Mn3WO6 in R-3, Mo substituting for W (site 1 of 2), 1 in 4 by PBEsol+DMFT (remark: not the ground state) → max. long-lived d moment (PM state) 4.820 μ_B, max. d-shell μ$_{inst}$ 4.838 μ_B